First-principles data

| Crystal | Symmetry | System | Method | Remark | Result |
|---|---|---|---|---|---|
| Cu<sub>6</sub>AgCo | P4/mmm, tetragonal | substitutional Ni impurity at the Co site, 1/4 substitution | PBEsol+DMFT | - | largest persistent d-electron local moment in the paramagnet 1.200 μB; highest instantaneous on-site magnetic moment of the d electrons 1.658 μB |
| GaPd<sub>14</sub>Cr | P4/mmm, tetragonal | neutral Pd monovacancy (site 2 of 5), 32-atom supercell | PBEsol+DMFT | - | largest persistent d-electron local moment in the paramagnet 4.333 μB; highest instantaneous on-site magnetic moment of the d electrons 4.421 μB |
| Ta2Fe3Co | P63/mmc | - | PBEsol+DMFT | - | largest persistent d-electron local moment in the paramagnet 0.773 μB; highest instantaneous on-site magnetic moment of the d electrons 1.976 μB; quasiparticle mass enhancement factor m*/m<sub>b</sub> 1.762 |
| Co<sub>2</sub>Ge | P4/nmm, tetragonal | - | PBEsol+DMFT | - | largest persistent d-electron local moment in the paramagnet 0.430 μB; highest instantaneous on-site magnetic moment of the d electrons 1.464 μB |
| Fe8Al2Si | C2/m | (100) surface, 5.0 Å film | PBEsol+DMFT | - | largest persistent d-electron local moment in the paramagnet 2.141 μB; highest instantaneous on-site magnetic moment of the d electrons 2.513 μB |
| W2MnB2 | P4/mbm | Fe substituting for Mn, 1 in 6 | PBEsol+DMFT | not the ground state | largest persistent d-electron local moment in the paramagnet 1.886 μB; highest instantaneous on-site magnetic moment of the d electrons 2.506 μB |
| CuSiO<sub>3</sub> | Pmma, orthorhombic | substitutional Ge impurity at the Cu site, 1/6 substitution | PBEsol+DMFT | not the ground state | largest persistent d-electron local moment in the paramagnet 0.866 μB; highest instantaneous on-site magnetic moment of the d electrons 0.939 μB |
| NiPt<sub>4</sub>Co<sub>4</sub> (110) surface | I4/mmm, tetragonal | film 11.2 angstroms in thickness | PBEsol+DMFT | - | largest persistent d-electron local moment in the paramagnet 1.738 μB; highest instantaneous on-site magnetic moment of the d electrons 1.946 μB |
| CoSiGe | F-43m | - | PBEsol+DMFT | - | largest persistent d-electron local moment in the paramagnet 0.033 μB; highest instantaneous on-site magnetic moment of the d electrons 1.300 μB; quasiparticle mass enhancement factor m*/m<sub>b</sub> 1.137 |
| TaNbCo4 | P-6m2 | - | PBEsol+DMFT | - | largest persistent d-electron local moment in the paramagnet 0.375 μB; highest instantaneous on-site magnetic moment of the d electrons 1.758 μB |
| NiCa<sub>4</sub>O<sub>6</sub> | R-3c, rhombohedral | substitutional Sc impurity at the Ca site (8-fold site), 12.5% Sc substitution | PBEsol+DMFT | - | largest persistent d-electron local moment in the paramagnet 0.957 μB; highest instantaneous on-site magnetic moment of the d electrons 1.331 μB |
| GaFeMnV | F-43m, cubic | substitutional Mg impurity at the Mn site, 1/8 substitution | PBEsol+DMFT | - | largest persistent d-electron local moment in the paramagnet 1.233 μB; highest instantaneous on-site magnetic moment of the d electrons 2.231 μB |
| Al<sub>8</sub>Mn<sub>5</sub> | R3m, rhombohedral | - | PBEsol+DMFT | - | largest persistent d-electron local moment in the paramagnet 0.774 μB; highest instantaneous on-site magnetic moment of the d electrons 2.103 μB |
| MnRhAs | P63mc | neutral As-on-Mn antisite, 36-atom cell | PBEsol+DMFT | - | largest persistent d-electron local moment in the paramagnet 3.659 μB; highest instantaneous on-site magnetic moment of the d electrons 3.791 μB |
| ordered Zr<sub>0.75</sub>Ti<sub>0.25</sub>N | C2/m, monoclinic | - | PBEsol+DMFT | - | largest persistent d-electron local moment in the paramagnet 0.144 μB; highest instantaneous on-site magnetic moment of the d electrons 1.428 μB |
| AlCo<sub>2</sub>Si | - | (110) surface slab, ≈8-Å-thick layer with the outermost Al substituted by Ga, indices in the ordered crystal's lattice basis | PBEsol+DMFT | - | largest persistent d-electron local moment in the paramagnet 0.368 μB; highest instantaneous on-site magnetic moment of the d electrons 1.393 μB; quasiparticle mass enhancement factor m*/m<sub>b</sub> 1.587 |
| FeGe<sub>2</sub> (100) surface | I4/mcm, tetragonal | film 8.7 angstroms in thickness | PBEsol+DMFT | - | largest persistent d-electron local moment in the paramagnet 1.069 μB; highest instantaneous on-site magnetic moment of the d electrons 1.977 μB; quasiparticle mass enhancement factor m*/m<sub>b</sub> 2.454 |
| RuZr<sub>3</sub>O (110) surface | Cmcm, orthorhombic | film 9.4 angstroms in thickness | PBEsol+DMFT | - | largest persistent d-electron local moment in the paramagnet 0.088 μB; highest instantaneous on-site magnetic moment of the d electrons 1.520 μB; quasiparticle mass enhancement factor m*/m<sub>b</sub> 1.027 |
| FeNi6Zn | P4/mmm | neutral Ni vacancy (next to 4 Fe and 8 Ni), 32-atom cell | PBEsol+DMFT | - | largest persistent d-electron local moment in the paramagnet 2.466 μB; highest instantaneous on-site magnetic moment of the d electrons 2.712 μB |
| FePtNi5 | R3m | Co substituting for Ni (site 3 of 5), 20% Co | PBEsol+DMFT | - | largest persistent d-electron local moment in the paramagnet 2.136 μB; highest instantaneous on-site magnetic moment of the d electrons 2.540 μB |
| tetragonal Fe<sub>2</sub>B | - | - | PBEsol+DMFT | - | largest persistent d-electron local moment in the paramagnet 1.059 μB; highest instantaneous on-site magnetic moment of the d electrons 2.023 μB |
| AlTiN<sub>2</sub> | P3m1, trigonal | - | PBEsol+DMFT | - | largest persistent d-electron local moment in the paramagnet 0.214 μB; highest instantaneous on-site magnetic moment of the d electrons 1.406 μB; quasiparticle mass enhancement factor m*/m<sub>b</sub> 1.234 |
| CrSbS3 | Pnma | (001) surface, 18.8 Å film | PBEsol+DMFT | - | largest persistent d-electron local moment in the paramagnet 3.132 μB; highest instantaneous on-site magnetic moment of the d electrons 3.340 μB |
| Al<sub>3</sub>FeTi<sub>2</sub> | P6<sub>3</sub>/mmc, hexagonal | neutral Al monovacancy, 36-atom supercell | PBEsol+DMFT | - | largest persistent d-electron local moment in the paramagnet 1.035 μB; highest instantaneous on-site magnetic moment of the d electrons 2.025 μB |
| Cu<sub>2</sub>Y<sub>2</sub>Te | P-6m2, hexagonal | substitutional Ni impurity at the Cu site (site 2 of 2), 1/12 substitution | PBEsol+DMFT | - | largest persistent d-electron local moment in the paramagnet 0.026 μB; highest instantaneous on-site magnetic moment of the d electrons 1.009 μB |
| ZnCo<sub>4</sub> | I4/m, tetragonal | - | PBEsol+DMFT | - | largest persistent d-electron local moment in the paramagnet 0.828 μB; highest instantaneous on-site magnetic moment of the d electrons 1.596 μB; quasiparticle mass enhancement factor m*/m<sub>b</sub> 2.474 |
| Al<sub>2</sub>Ru | I4/mmm, tetragonal | - | PBEsol+DMFT | - | largest persistent d-electron local moment in the paramagnet 0.054 μB; highest instantaneous on-site magnetic moment of the d electrons 1.383 μB; quasiparticle mass enhancement factor m*/m<sub>b</sub> 1.094 |
| cubic rubidium cadmium nickel fluoride (Rb$_{2}$CdNiF$_{6}$) | Fm$\bar{3}$m, cubic | neutral cadmium-on-nickel antisite defect (Cd$_{Ni}$), cell size N$_{atoms}$ = 40 | PBEsol+DMFT | not the ground state | largest persistent d-electron local moment in the paramagnet 1.928 μB; highest instantaneous on-site magnetic moment of the d electrons 1.946 μB |
| Rh<sub>2</sub>Ba<sub>3</sub>O<sub>7</sub> | I4/mmm, tetragonal | neutral Ba monovacancy (12-fold site), 24-atom supercell | PBEsol+DMFT | - | largest persistent d-electron local moment in the paramagnet 0.560 μB; highest instantaneous on-site magnetic moment of the d electrons 1.509 μB |
| GaFeMn | I4mm, tetragonal | substitutional Ni impurity at the Fe site, 20% Ni substitution | PBEsol+DMFT | - | largest persistent d-electron local moment in the paramagnet 1.039 μB; highest instantaneous on-site magnetic moment of the d electrons 2.286 μB |
| Sc3FeGa3Sn2 | P-62m | - | PBEsol+DMFT | - | largest persistent d-electron local moment in the paramagnet 0.279 μB; highest instantaneous on-site magnetic moment of the d electrons 1.747 μB; quasiparticle mass enhancement factor m*/m<sub>b</sub> 1.115 |
| BiCu<sub>2</sub>O<sub>4</sub> | C2/c, monoclinic | substitutional Sn impurity at the Bi site, 1/4 substitution | PBEsol+DMFT | - | largest persistent d-electron local moment in the paramagnet 0.571 μB; highest instantaneous on-site magnetic moment of the d electrons 0.898 μB |